With ωB97X-D3(BJ), we obtain for the gas-phase oxidative addition MoCp(CO)(NO) + SiH2Cl2 → MoH(SiHCl2)Cp(CO)(NO) (remark: the bond is only partly broken in the product) a separation in the product of the silicon and hydrogen atoms whose bond was cleaved of 1.90 angstrom, a residual Si···H Mayer bond order in the product after cleavage of that bond of 0.28, a new Mo–Si bond length in the product of 2.43 angstrom, a Mo–Si Mayer bond order in the product (new bond) of 0.84, a new Mo–H bond length in the product of 1.73 angstrom and a Mo–H Mayer bond order in the product (new bond) of 0.62. With r²SCAN+rVV10//rev-vdW-DF2, we obtain for tetrachlorotitanium (P2$_{1}$/c, monoclinic) (remark: not checked against measurements; has imaginary modes) an enthalpy of formation at 298 K from solid Ti and Cl$_{2}$ gas at 1 bar (harmonic approximation) of -1.870 eV atom⁻¹. With r²SCAN+rVV10//rev-vdW-DF2, we obtain for the reaction CH3CHCH2* → CH3CCH2* + H* on Ni-terminated δ-Ni2Si(100) (axes b < a < c) (remark: the same calculation in rev-vdW-DF2 missed its lab check) a forward barrier E$_{a}$,fwd, referenced to the adsorbed reactant of 0.95 eV and an apparent activation barrier, referenced to the gas-phase reactant of -0.60 eV. Calculations on NH3 adsorbed on a full inhibitor layer of bis(dimethylamino)dimethylsilane (bound by SiMe2(NMe2)2 + H* → SiC4H12N* + C2H7N; 0.7 per nm²) on methylated amorphous SiO$_{2}$ with 2.8 Si-CH$_{3}$/nm² and 1.4 OH/nm² (model of SiOCH) (1.45 nm² supercell) with transition-state theory on HSE06-D3(BJ)//r²SCAN+rVV10 (remark: r2SCAN+rVV10 missed its lab check on layers' densities and losses; one patch of a glass that a learned potential made; the slab may have a lower form) yield an Arrhenius activation energy E$_{a}$,des for desorption of the intact molecule, T = 250 °C of 0.25 eV, a log10 of the rate coefficient for molecular desorption in s⁻¹ at 150 °C of 11.1, a log10 of the rate coefficient for molecular desorption in s⁻¹ at 250 °C of 11.7, a log10 of the rate coefficient for molecular desorption in s⁻¹ at 350 °C of 12.0 and a log10 of the rate coefficient for molecular desorption in s⁻¹ at 450 °C of 12.3. Calculations on the gas-phase ion-pair formation e⁻ + SiCl(NMe2)2 → SiCl(NMe2)⁺ + NMe2⁻ + e⁻ with ωB97M-V//ωB97X-D3(BJ) (remark: not checked against measurements) yield a thermodynamic threshold (T = 0 K) of 9.97 eV. With HISS, we obtain for a regular Si-Si bond near the interface of SiO2 on relaxed Si0.25Ge0.75(001) (0.7 Å into the Si0.25Ge0.75 from interface 2, total charge 0, reaction: Si-Si + H2 → Si-H + H-Si) (remark: one path at one site in one model; a route with other bond changes is lower; not checked against measurements) a forward barrier height of 1.84 eV and an energy of the transition state relative to the final state of 2.23 eV. Calculations on the reaction WOF3* → WF3* + O* on Si-terminated tetragonal WSi2(112) with harmonic transition-state theory on optB88-vdW//rev-vdW-DF2 (remark: the same calculation in rev-vdW-DF2 missed its lab check on barriers; a much lower path may exist) yield a 200 °C forward rate constant, log10(k/s⁻¹) of -1.8, a 300 °C forward rate constant, log10(k/s⁻¹) of 0.8 and a 400 °C forward rate constant, log10(k/s⁻¹) of 2.5. Calculations on interstitial B in gallium mononitride (defects of charge +3, no scattering by free electrons or holes, mean over crystal directions) with r²SCAN + T-matrix and Boltzmann transport (remark: this method missed its lab check on dopants that give free carriers; the defect's scattering is probably a little low; rough, as it's largely extrapolated to long waves) yield a κ$_{lat}$(300 K) at a defect concentration of 1×10²¹ cm⁻³ of 22.8 W/m-K. Calculations on the gas-phase reaction GaH2(NEt2) → GaH3 + EtN=CHMe with ωB97M(2)//PBE0-D3(BJ) (remark: not checked against measurements) yield a one-step activation enthalpy at 298 K of 141.6 kJ/mol. With HISS, we obtain for interstitial N next to interstitial H in m-hafnium(IV) oxide (M$_{tot}$ = 1 μ_B at q = +1, M$_{tot}$ = 0 μ_B at q = 0, metastable state at q = +1) (remark: one charge is never the lowest (negative U); the host also self-traps holes; from an extrapolated curve; such barriers missed their lab check, and real ones can be far lower) a classical thermal barrier for hole capture from the 1D configuration-coordinate model, starting charge state 0 of 0.02 eV. With DFT-PBEsol, we obtain for O interstitial in a TiN(001)/amorphous HfO$_{2}$/TiN(001) stack with 5.2 additional O per nm² (2.3 Å into the electrode, measured from interface 1, 8.6×10¹³/cm²) (remark: one site in one model; the defect moves or rebonds away from this site) a Q$_{Bader}$(O) of -1.35 e. Calculations on tricarbonyl(trimethylenemethane)ruthenium adsorbed on a full inhibitor layer of butylphosphonic acid (bound by BuPO3H2 + OH* → PC4H10O3* + H2O; 5.4 per nm²) on a-Al$_{2}$O$_{3}$ slab with 7.2 surface OH per nm² (cell footprint 1.11 nm², gas pressure set to 10 Pa) with transition-state theory on HSE06-D3(BJ)//r²SCAN+rVV10 (remark: not checked against measurements; one patch of a glass that a learned potential made; the reference layer relaxed to a lower form; the slab has a lower form; with estimated vibrations) yield a log10(equilibrium coverage) of the molecularly adsorbed species at 250 °C, as a fraction of sites and with reactions neglected of -9.3.